First-principles data

Compound; Space group; System; Theory; Remark; Result
TiC; Fm-3m, cubic; H_{i} center, most stable site, H next to 1 C; r2SCAN meta-GGA; -; "shortest hydrogen-carbon distance 1.14 Å; distance from H to the nearest ideal C lattice site 1.09 Å"
low-density a-InGaZnO4 model with ρ = 4.75 g·cm⁻³; -; "In atom (with a share of the trapped electrons; neighbours O at 2.13 and 2.42 Å; nearest metal Zn at 3.34 Å; 2.55 Å from the defect) at interstitial H (charge -1; as a hydroxyl; nearest metals Zn at 2.4 Å, In at 2.6 Å, In at 2.6 Å, In at 2.9 Å and Zn at 3.2 Å)"; r²SCAN ΔSCF; "not checked against measurements; a learned potential made the glass; it may ionize in a larger cell; metals trap two of the electrons, and in HSE06 such forms are almost never as stable as charge +1; without the cell's charged background, about 0.2 eV higher per unit of positive charge"; In 3d BE shift vs. mean In BE of the defect-free film -0.56 eV
oxygen vacancy complexed with 2 H in the vicinity of the interface of amorphous Al2O3 with bixbyite-type In2O3(001); -; 2.4 Å into the bixbyite In2O3 from interface 1; HSE06 hybrid DFT; "one site in one model; the passivant doesn't stay bonded at the defect; its depth differs with its charge; this method missed its lab check"; isotropic In-115 hyperfine coupling constant of the atom with the largest spin density, charge state +3 2006.4 MHz
amorphous SiO2 with 4.1 OH per nm²; -; "reaction O-H* + Ru(EtCp)2 → O-Ru(EtCp)* + EtCpH (Ru(EtCp)2 = bis(ethylcyclopentadienyl)ruthenium) at a full inhibitor layer of trimethoxy(propyl)silane (bound by Si(nPr)(OMe)3 + H* → SiC5H13O2* + CH4O; 2.8 per nm²), 1.45 nm² cell, gas at 10 Pa"; transition-state theory on r²SCAN+rVV10; "not checked against measurements; from a constrained structure, not a true saddle; one patch of a glass that a learned potential made; the final products' energy is unknown; the slab has a lower form; with estimated vibrations"; "log10(net TOF / s⁻¹) at 150 °C, without competing reactions -77.4; log10(net TOF / s⁻¹) at 250 °C, without competing reactions -63.3; log10(net TOF / s⁻¹) at 350 °C, without competing reactions -53.6"